Within r²SCAN+rVV10, SnGaAg$_{3}$O$_{5}$ (C2/m, #12) is found to have a density of 6.89 g/cm³, an energy above competing phases of 73 meV/atom, a cohesive energy of 4.17 eV/atom and a states at Fermi level of 0.05 per eV per atom.
NbZrThSb (Cmcm, #63) was studied in r2SCAN, where its density equals 8.95 g/cm³, its energy above competing phases equals 133 meV/atom, its cohesive energy equals 5.61 eV/atom and its states at Fermi level equals 1.10 per eV per atom.
Within r2SCAN, Zn$_{2}$Se$_{2}$O$_{7}$ (P1, #1) is found to have a magnetic moment of 0.0 μB/atom.
Within r²SCAN+rVV10, NH$_{4}$CrCl$_{3}$ (P2$_{1}$/c, #14) is found to have a largest atomic moment of 3.39 μB, a magnetisation of 0.00 T and a lead of parallel spins over the best other order of -9 meV per magnetic atom.
RuGaO$_{3}$ (R32, #155) was studied in r2SCAN, where its density equals 7.22 g/cm³, its energy above competing phases equals 110 meV/atom and its cohesive energy equals 5.00 eV/atom.
Al$_{16}$CrTi$_{15}$ (P4/mmm, #123) (u: 4.1, double counting: fixed, bands: pbesol, kelvin: 600) was studied in PBEsol+DMFT at 600 K with U = 4.1 eV and a fixed double counting, paramagnetic, where its paramagnet's gap by DMFT equals 0.0 eV, its mass enhancement by DMFT equals 1.47, its electronic heat capacity coefficient γ by DMFT, per formula unit equals 102.4 mJ/(mol K²), its paramagnet's largest lasting local moment along one axis by DMFT equals 1.75 μB and its largest instantaneous local moment along one axis by DMFT equals 2.64 μB.
PtSb$_{2}$S$_{4}$ (P2$_{1}$/c, #14) was studied in r²SCAN+rVV10, where its density equals 5.29 g/cm³, its energy above competing phases equals 198 meV/atom and its cohesive energy equals 3.61 eV/atom.
Within r2SCAN, Cr$_{2}$La$_{2}$B$_{3}$ (C2/m, #12) is found to have a density of 5.56 g/cm³, an energy above competing phases of 95 meV/atom and a states at Fermi level of 0.58 per eV per atom.
Within r²SCAN+rVV10, Th$_{2}$PtH$_{3}$O$_{2}$ (Immm, #71) is found to have a bulk modulus of 144 GPa.
Within r²SCAN+rVV10, K$_{4}$Mo$_{2}$O$_{9}$ (Cm, #8) is found to have a volume of 17 Å³/atom.
Within r²SCAN+rVV10, ordered MnIn$_{0.5}$Ga$_{0.5}$AlTe$_{3}$Se (Pm, #6) is found to have a magnetic moment of 0.0 μB/atom.
Within r²SCAN+U, V$_{2}$O$_{3}$ (vanadium(III) oxide) (C2/c, #15) is found to have a density of 4.91 g/cm³ and an energy above competing phases of -47 meV/atom. Measurements on V2O3 (corundum, R-3c) find a density of 4.87 g/cm³ (given as specific gravity).
Within r²SCAN+rVV10, Cr$_{2}$ScAs$_{2}$ (P-3m1, #164) is found to have a calculated band gap of 0.0 eV.
Within r2SCAN, Al$_{9}$P (Pm, #6) is found to have a magnetic moment of 0.0 μB/atom.
Ru$_{3}$P$_{4}$ (C2/c, #15) was studied in r²SCAN+rVV10, where its volume equals 15 Å³/atom.
Within r2SCAN, Ga$_{4}$YN$_{5}$ (R3m, #160) is found to have a density of 5.93 g/cm³, an energy above competing phases of 136 meV/atom and a cohesive energy of 4.72 eV/atom.
ZrCuBa$_{2}$N$_{3}$ (P4/mmm, #123) was studied in r2SCAN (remark: the magnetic order is undecided), where its largest atomic moment equals 0.17 μB, its magnetisation equals 0.01 T, its size of the spin polarisation at Fermi level equals 55 % and its lead of parallel spins over the best other order equals 0.0 meV per magnetic atom.
Within r²SCAN+rVV10, ZrInAgTe$_{4}$ (Pnma, #62) is found to have a density of 6.43 g/cm³, an energy above competing phases of 41 meV/atom and a cohesive energy of 3.71 eV/atom.
Within r²SCAN+rVV10, Bi$_{4}$Pd$_{3}$CoSc$_{4}$ (P-43m, #215) is found to have a shear modulus of 43 GPa and a Young's modulus of 113 GPa.
Within r²SCAN+U, IrFeNa$_{2}$O$_{6}$ (P2$_{1}$/c, #14) is found to have a largest atomic moment of 3.92 μB, a magnetisation of 0.32 T, a size of the spin polarisation at Fermi level of 100 % and a lead of parallel spins over the best other order of 5 meV per magnetic atom.
Within r2SCAN, IrCo (P-6m2, #187) is found to have a formation energy of 0.0 eV/atom.
Within r2SCAN, CoNbC (P4/mmm, #123) (remark: the magnetic order is undecided) is found to have a largest atomic moment of 1.45 μB, a magnetisation of 0.49 T, a size of the spin polarisation at Fermi level of 22 % and a lead of parallel spins over the best other order of 3.4 meV per magnetic atom.
Within r2SCAN, FeTi$_{3}$N (Pm-3m, #221) is found to have a magnetic moment of 0.4 μB/atom.
Within r²SCAN+rVV10, IrMo3Te5 (P-1) is found to have a volume of 25 Å³/atom.